First-principles data

Ge2SbGaTe5 (P3m1), +3% biaxial strain in the (0001) plane
functional: DFT-LDA
calculated energy gap: 0.0 eV

CuPt-ordered Ga0.5Al0.5As, +1.5% uniaxial strain along [0001], other dimensions held
functional: DFT (PBE)
calculated energy gap: 0.6 eV

ordered Ga0.5Al0.5Sb (R3m), +3.38% shear strain between [1-100] and [11-20]
functional: PBE0@PBE
calculated energy gap: 1.4 eV

8H-silicon carbide (P6_3mc), -1.5% uniaxial strain along [11-20]
functional: HSE06 hybrid DFT
calculated energy gap: 2.5 eV
measured: unstrained SiC (8H, P63mc): band gap = 2.86 eV (indirect, exciton gap)

BaSrZr2O6 (P4/mmm), +2.4% uniaxial strain along [001]
functional: HSE06@PBE
calculated energy gap: 5.0 eV

Ag2BiSbS4 (C2/m), on the lattice of Ag2BiAsS4
functional: PBEsol+D3
calculated energy gap: 0.2 eV

HgBeS2 (P6_3mc)
functional: DFT-LDA
calculated energy gap: 0.8 eV

SnZnO2 (Cmc2_1), at 1 GPa
functional: DFT-LDA
calculated energy gap: 0.8 eV

TaW2 (I4/mmm)
functional: AM05
calculated energy gap: 0.0 eV

zirconium germanate (ZrGeO4) (P4/nbm)
functional: GW (G₀W₀@PBE)
calculated energy gap: 5.2 eV

Zn2InAl3O8 (Cm)
functional: r2SCAN meta-GGA
calculated energy gap: 2.6 eV

Hf3Zr2O10 (I4/mmm), +3% biaxial strain in the (001) plane, other dimensions held
functional: DFT (PBEsol)
calculated energy gap: 3.0 eV